Calculated properties

zero-bias (short-circuit) wurtzite GaN(0001) capacitor with two SrO-terminated SrNbO3(001) contacts, cubic-phase perovskite SrNbO3 strained onto a film of 8 cation planes, atomically abrupt contacts, single-domain state by PBEsol with a finer k-mesh on r2SCAN+rVV10 geometries (remark: the same calculation in HSE06 missed its lab check; an electrode reconstructed; carriers spilled into the film in r2SCAN+rVV10, so barriers and fields reflect a pinned band edge, not the interface; in GaN, electron barriers came out too high and hole barriers too low) → Φn (P pointing away from the interface) 1.91 eV, electron Schottky barrier height with polarization pointing toward the interface -0.63 eV, depth of the valence-band maximum below the electrode Fermi level (P away from the interface) -0.02 eV, hole SBH at the interface on the head side of the polarization vector 2.53 eV
MgO (magnesium oxide), substitutional rhodium impurity at the magnesium site (Rh_Mg), charge +2, spin 1/2, about D4h symmetry, nucleus: O with 6 Mg at 2.05 to 2.13 Å, 4.68 Å from the atom with the most spin, mean of 8 alike by HSE06 → smallest-magnitude principal value of the ¹⁷O hyperfine tensor 0.13 MHz, intermediate-magnitude principal value of the ¹⁷O hyperfine tensor 0.14 MHz, principal component of A(¹⁷O) with the largest absolute value -1.03 MHz, core-polarisation term of the isotropic ¹⁷O HFCC 0.23 MHz
GaN (gallium nitride), substitutional osmium impurity at the gallium site (Os_Ga), charge +3, spin 1, about C3v symmetry, nucleus: Ga with 4 N at 1.93 to 2.00 Å, 5.18 Å from the atom with the most spin by HSE06 → e²qQ/h for ⁶⁹Ga 17.4 MHz, EFG asymmetry (Vxx − Vyy)/Vzz 0.00, integrated spin magnetization in the atom's Voronoi volume 0.000 electrons
HfZrO4 (Pc), F on O's site next to La on Zr's site, polar orthorhombic phase, Hf and Zr in alternate (001) planes, charge 0, on the O site with 2 Zr at 2.04 to 2.16 Å and 1 Hf at 2.13 Å, atom: F with 1 Hf at 2.11 Å, 1 Zr at 2.21 Å, 1 La at 2.27 Å and 4 O at 2.33 to 2.70 Å, part of the defect by HSE06 ΔSCF on r2SCAN geometries (remark: such values missed their lab check, which had only other elements) → F 1s core-level binding energy shift relative to substitutional F on the O site in charge state +1 -0.03 eV
amorphous In-Ga-O with In:Ga = 1:1, O atom (of a hydroxyl; neighbours In at 2.22 Å (which has 5 O), In at 2.23 Å (5 O), In at 2.23 Å (6 O); H at 1.019 Å; 1.02 Å from the defect) at interstitial H (charge +1; as a hydroxyl; nearest metals Ga at 2.4 Å, In at 2.6 Å, In at 2.6 Å, In at 2.7 Å and In at 2.9 Å), 1 eV broadening applied, energy calibrant: measured ZnO peak by r2SCAN with half a core hole (remark: not checked against measurements; a learned potential made the glass) → maximum cross-section σ_max of the 1st of 3 O K-edge absorption peaks 0.91 Mb, absolute height of the 2nd of 3 peaks in the oxygen K-edge absorption spectrum 1.47 Mb, oxygen K-edge X-ray absorption cross section at peak 3 of 3 0.52 Mb
adsorbate-free Mo(110), surface Mo atom (bonded to H and 10 Mo, and to Al of the adsorbate; 0.1 Å above the adsorbate-free surface's top heavy atom; one of 3 alike) beside reacted AlH3(NMe3) (split into C3H11AlN (on Mo) and H (on Mo)), adsorbed at an areal density of 0.89/nm² by RPBE ΔSCF on r2SCAN+rVV10 geometries (remark: its lab check passed, but had no case like this; other products may be lower) → binding energy of the Mo 3d5/2 photoemission line (zero at the Fermi level, calibrated using one measured line) 227.63 eV, XPS chemical shift of Mo 3d5/2 from the substrate component -0.26 eV
bare Ru(0001), band of the skeletal bend at N bonded to two C and two Ru (mixed with the skeletal bend at Ru bonded to N and 9 Ru; the 3rd highest in wavenumber of 3 such; one mode per cell) at the reacting site before the step NMe2* → NMe* + CH3* (earlier: NMe2 is adsorbed alone), 1.0 nm² cell by PBEsol (remark: not checked against measurements) → per-cell infrared absorption intensity for light polarized normal to the surface 0.2 km/mol
water-induced rupture of the Ge–Ge bond in the model germanium cluster GeH(OH)2-GeH3 with the aid of NH3 in aqueous medium, 3 additional explicit water molecules, 1 M etchant, associative mechanism by LC-ωPBE-D3(BJ)/SMD//B3LYP-D4 (remark: this method missed its lab check; in ωB97M-V/SMD it lies below a neighboring minimum, so is no barrier from that side) → first transition-state free energy with respect to infinitely separated reactants (germanium–oxygen bond formation and hydrogen transfer, 25 °C) 55.4 kJ mol⁻¹
(001)-oriented anatase TiO2 after surface hydroxylation (4.7 × 10¹⁴ terminal OH groups/cm²), surface Ti atom (bonded to 4 O, and to 2 N of the adsorbate; 1.4 Å below the adsorbate-free surface's top heavy atom) beside the adsorbed product of the step OH* + N2H4 → NHNH2* + H2O, adsorbed at an areal density of 0.78/nm² by PBEsol ΔSCF on r2SCAN+rVV10 geometries (remark: the real surface's full reconstruction is left out; its calibration, in a metal, may not carry over; the product may have lower forms; less sure for a transition metal in a compound) → BE(Ti 2p3/2) relative to E_vac of the surface prior to adsorption (single-line experimental calibration) 462.43 eV
β-phase Si3N4 (0001) surface with areal densities of 6.0 OH/nm² and 6.0 NH/nm², band of the rock of CH3 bonded to Si (mixed with the antisymmetric Si-C stretch of CH3 bonded to Si; the 2nd highest in wavenumber of 3 such; 2 modes per cell) at the reacting site after the step O-H* + SiMe3(NMe2) → O-SiMe3* + HNMe2, simulation cell of 1.5 nm² by PBEsol (remark: such values missed their lab check in r2SCAN+rVV10; the product may have lower forms) → harmonic band position averaged over modes with intensities as weights 742 cm^-1
beta-gallium(III) oxide, substitutional zinc impurity at the gallium site neighboring a substitutional sulfur impurity at the oxygen site (Zn_Ga–S_O), charge +3, at a 6-fold site of Ga and a 4-fold site of O, C1 but nearly Cs symmetry, atom: the defect's S, with 2 O, 1 Zn and 1 Ga as neighbours by r2SCAN → on-site force constant along the stiffest axis (all other atoms fixed) 38.4 eV/Å², on-site force constant along the intermediate principal axis (all other atoms fixed) 34.7 eV/Å², lowest eigenvalue of the single-atom Hessian (all other atoms frozen) 18.5 eV/Å²
In-Ga-Zn oxide (amorphous, 2:1:3 metal atomic ratio), O atom (bonded to 4 Zn; 2.26 Å from the defect) at interstitial H (charge +1; as a hydroxyl; nearest metals Zn at 2.2 Å, Zn at 2.4 Å, Zn at 2.4 Å, Zn at 2.5 Å and Zn at 3.2 Å) by HSE06 on r2SCAN geometries (remark: such values missed their lab check; a learned potential made the glass; includes a lasting rearrangement of the glass) → electric quadrupole coupling constant C_Q of the O-17 nucleus 3.22 MHz
gaseous [ZnCl2]2, name: zinc dichloride dimer by PBE0-D3(BJ)//ωB97X-D3(BJ) (remark: not checked against measurements; this method's vertical and adiabatic electronic energies are in an impossible order, so at least one is poor) → IE_ad 10.80 eV
amorphous SiO2 with 4.1 F/nm², etch step (*O)SiF3 + CF3(g) → *O• + SiF3(CF3)(g) (CF3• breaking the last Si-O back bond, from the Si side; once the site has reacted with 1 HF), bonded neighbors of one Si in the initial state: F (1.56 Å), F (1.56 Å), F (1.57 Å), O (1.60 Å), lateral cell area 1.45 nm² by HSE06-D3(BJ)//r2SCAN+rVV10 with a ωB97M-V cluster correction (remark: r2SCAN+rVV10 missed its lab check on barriers; one patch of a glass that a learned potential made; one site of one small amorphous model; semilocal DFT tends to lower or remove radicals' barriers; the surface is metastable, as it has a lower form) → intrinsic activation energy (relative to the adsorbed reactant) 2.85 eV, ΔETS (relative to the separated reactants) 2.59 eV, reverse barrier height referenced to the adsorbed products 0.30 eV, overall activation barrier including product desorption (maximum energy increase from any state to a subsequent one) 2.88 eV
monoclinic zirconium dioxide, oxygen vacancy neighboring a substitutional aluminum impurity at the zirconium site (V_O–Al_Zr), charge +2, spin 1/2, on the O site with 3 Zr at a mean 2.09 Å, about C1 symmetry, nucleus: O with 3 Zr at 2.07 to 2.16 Å, 2.76 Å from the atom with the most spin by HSE06 → isotropic ¹⁷O hyperfine constant A_iso -6.07 MHz, anisotropic part b of the ¹⁷O hyperfine interaction (A∥ = a_iso + 2b) -3.54 MHz, ¹⁷O NQCC -0.83 MHz, EFG asymmetry (Vxx − Vyy)/Vzz 0.35, integrated spin magnetization in the atom's Voronoi volume 0.018 electrons, s-orbital spin population in the atom's PAW sphere 0.001 electrons
Na-doped rocksalt ZnO with 8.33% cation substitution and charge-compensating vacancies on 4.17% of the oxygen sites, fully relaxed Zn44Na4O46 supercell, one special quasi-random structure by r2SCAN+rVV10 → cell volume normalized per cation site 19.52 Å3
wz-AlN:Zn,Zr with 8.33% Zn and 8.33% Zr as percentages of all cation sites, film orientation (0001), biaxial strain -1%, one Al40Zn4Zr4N48 SQS, switching path: uniform, via layered hexagonal by r2SCAN+rVV10 (remark: not checked against measurements) → polarization reversal barrier 428.9 meV per formula unit, reaction energy of polarization switching, E_final − E_initial, without dopant rearrangement 2.4 meV per formula unit, spontaneous polarisation along c, taken as half the switched charge 130.4 μC/cm2
NbN (niobium nitride) (P-6m2), rhodium diffusion by exchange with a vacancy, occupying the Nb lattice site, associated with a missing Nb atom by r2SCAN → net Bader charge of the Rh atom in the transition state 0.34 e, transition-state rhodium magnetic moment 0 μ_B, relaxation volume at the saddle point -1.6 Å3, minimum Rh-N distance at the transition state 2.17 Å, minimum Rh-Nb distance at the transition state 2.64 Å
RhCl(CO)2 adsorbed on Rh(111) with an Zn precoverage of 15.9 nm⁻², A = 1.01 nm² by rev-vdW-DF2 (remark: it may split as it lands) → net Bader charge of the adsorbate -0.80 e, work-function difference between the surface with and without the adsorbate 0.78 eV, highest harmonic wavenumber of the adsorbate 1994 cm^-1
near-interface oxygen vacancy at SiO2/4H-SiC(11-20), 1.2 Å into the amorphous SiO2 from interface 1, total charge 0, reaction: Si-Si + H2 → Si-H + H-Si by HSE06 (remark: one path at one site in one model; not checked against measurements) → activation energy of the forward reaction 1.60 eV, Ea,rev 2.21 eV, reaction energy -0.61 eV
AlEt3 adsorbed on fluorinated bixbyite In2O3(111), with 3.4 bridging F per nm², coverage 0.56 per nm², intact by ωB97M-V//r2SCAN+rVV10 (remark: not checked against measurements; counts from the monomer, though the vapour can be largely dimers; at best metastable, as a reacted form is lower in r2SCAN+rVV10) → E_slab+ads − E_slab − E_ads,free -2.30 eV
In-Ga-Zn oxide (amorphous, 4:1:1 metal atomic ratio), O atom (of a hydroxyl; neighbours In at 2.16 Å (which has 6 O), In at 2.23 Å (5 O), In at 2.51 Å (6 O); H at 0.988 Å; 0.99 Å from the defect) at interstitial H (charge +1; as a hydroxyl; nearest metals Ga at 2.6 Å, In at 2.6 Å, In at 2.8 Å, In at 3.0 Å and In at 3.3 Å) by r2SCAN (remark: such values missed their lab check; a learned potential made the glass; the structure isn't a minimum in HSE06; includes a lasting rearrangement of the glass; the sign means little, as η is near 1) → electric quadrupole coupling constant C_Q of the O-17 nucleus -4.89 MHz, electric-field-gradient (EFG) asymmetry η 0.87
gaseous TaOI2, name: diiodooxotantalum by binary-encounter-Bethe (BEB) theory on G0W0 levels//ωB97X-D3(BJ) (remark: not checked against measurements) → Maxwellian electron-impact ionization rate coefficient at Te = 2 eV 7e-16 m³/s, Maxwellian electron-impact ionization rate coefficient at Te = 3 eV 5.4e-15 m³/s, Maxwellian electron-impact ionization rate coefficient at Te = 5 eV 3.1e-14 m³/s, Maxwellian electron-impact ionization rate coefficient at Te = 10 eV 1.4e-13 m³/s
reaction Hf(HN(CH3)2)(N(CH3)2)Cp(NH)* → Hf(N(CH3)2)Cp(NH)* + HN(CH3)2* on Hf/N-terminated HfN(100) by RPBE//rev-vdW-DF2 (remark: the top lies below the separated reactants or products) → Ea from the adsorbed reactant -0.09 eV